Calculated properties

We ran LDA on RbAg₃Mg₄Sb₄ (I4mm) (remark: doubtful: it includes the strain energy of another functional's geometry) and found that its energy of mixing from RbMgSb and AgMgSb in the P4/nmm structure is 124.9 meV/atom.

When RbAgMg₂Sb₂ (P4mm) is calculated with WC (remark: doubtful: it includes the strain energy of another functional's geometry), the energy of mixing from RbMgSb and AgMgSb in the P4/nmm structure is 53.57 meV/atom.